crystal	symmetry	system	experiment	theory	remark	result
NiPt intermetallic	P-6m2	(11-20)-oriented surface, 9.4 Å film	-	GGA-PBEsol	-	average nearest-neighbor distance ⟨dNN⟩ 2.490 angstrom; slab thickness d between the centres of the outermost atoms 7.914 angstrom; shortest interatomic contact 2.406 angstrom
bismuth telluride iodide (BiTeI)	P63mc	two-dimensional crystal, 1 layer	bulk BiTeI (P-3m1): band gap = 0.38 eV	LDA	-	theoretical minimum direct energy gap 1.845 eV
ordered Ge0.5Si0.5O2	P2/c	V_Ge^{×}, 24-atom cell	-	GGA-PBE	-	mean outward NN displacement Δr around the defect 0.087 angstrom; largest displacement of a host atom 0.170 angstrom
SrBiO2Cl	Cmcm	-	-	SevenNet-l3i5 (machine-learned potential)	-	ΔHf -2.03 eV atom⁻¹
alpha-SnO	P4/nmm	sheet, 1 layer	SnO (P4/nmm): ionisation energy = 4.65 eV (film, p-type, measured in air, photoelectron spectroscopy in air)	rev-vdW-DF2	-	ionization energy 5.60 eV
L12 VPt3 (111) surface	-	9.0 Å film	-	MEAM (force field)	-	γ_surf 2.06 J m⁻²
orthorhombic zirconium ruthenium phosphide (010) surface	-	3.9 Å film	-	GGA-PBEsol	-	average DOS within approximately ±0.2 eV of the Fermi level 0.814 states/eV per atom
ordered Ge0.875Si0.125	Amm2	P_Si, 1 in 4	-	GGA-PBEsol	doubtful	substitution energy E_sub 0.38 eV
indium aluminum selenide InAlSe3	R3c	-	-	GGA-PBE	-	theoretical ε(lowest unoccupied) − ε(highest occupied) 0.000 eV
InAu2Bi intermetallic	P-6m2	(11-20)-oriented surface, 6.6 Å film	-	GGA-PBEsol	-	γ_surf 0.71 J m⁻²
hafnium iron germanide HfFe6Ge6	P6/mmm	(10-11)-oriented surface, 7.5 Å film	-	GGA-PBEsol	not the ground state	average nearest-neighbor distance ⟨dNN⟩ 2.433 angstrom; slab thickness d between the centres of the outermost atoms 6.444 angstrom; shortest interatomic contact 2.304 angstrom
α-PbO2-type stannic oxide (100) surface	Pbcn	9.6 Å film	SnO2 (P42/mnm): electron affinity = 4.8 eV	GGA-PBE	-	electron affinity 6.87 eV